Y3MgAg4 (space group P4/mmm) | DFT (r2SCAN) | position of the reflectivity dip 540 nm | reflectivity at the bottom of the spectral dip 39 %
TiMnRuRh (space group F-43m) | DFT (r2SCAN) | position of the reflectivity dip 660 nm | reflectivity at the bottom of the spectral dip 56 %
Ti6RhSn2 (space group P-62m) | DFT (r2SCAN) | position of the reflectivity dip 510 nm | reflectivity at the bottom of the spectral dip 47 %
Sc8As4S3 (space group C2/m) | DFT (r2SCAN) | position of the reflectivity dip 650 nm | reflectivity at the bottom of the spectral dip 23 %
Ca3Ga11 (space group Immm) | DFT (r2SCAN) | position of the reflectivity dip 740 nm | reflectivity at the bottom of the spectral dip 62 %
SrMn3Ge2 (space group P6_3/mmc) | DFT (r2SCAN) | position of the reflectivity dip 410 nm | reflectivity at the bottom of the spectral dip 34 %
Ba2Au6AlGe (space group Immm) | DFT (r2SCAN) | position of the reflectivity dip 440 nm | reflectivity at the bottom of the spectral dip 40 %
Mg3RhAl3Ge2 (space group P-62m) | DFT (r2SCAN) | position of the reflectivity dip 480 nm | reflectivity at the bottom of the spectral dip 47 %
DyCuAs2 (space group P4/nmm) | DFT (r2SCAN) | position of the reflectivity dip 480 nm | reflectivity at the bottom of the spectral dip 38 %
La4SiPS2 (space group P2/m) | r²SCAN+rVV10 | position of the reflectivity dip 600 nm | reflectivity at the bottom of the spectral dip 26 %
Y3RuGe3 (space group C2/m) | DFT (r2SCAN) | position of the reflectivity dip 660 nm | reflectivity at the bottom of the spectral dip 40 %
La2Ir3PdGa4 (space group P-4m2) | DFT (r2SCAN) | position of the reflectivity dip 620 nm | reflectivity at the bottom of the spectral dip 49 %
Pd2CuSb (space group Fm-3m) | DFT (r2SCAN) | position of the reflectivity dip 650 nm | reflectivity at the bottom of the spectral dip 39 %
NaCuScTe3 (space group P2_1/m) | r²SCAN+rVV10 | position of the reflectivity dip 410 nm | reflectivity at the bottom of the spectral dip 23 %
Sr2ZrTaO6 (space group C2/m) | DFT (r2SCAN) | position of the reflectivity dip 660 nm | reflectivity at the bottom of the spectral dip 1 %
NbW3Te6Se2 (space group Pmm2) | r²SCAN+rVV10 | position of the reflectivity dip 430 nm | reflectivity at the bottom of the spectral dip 38 %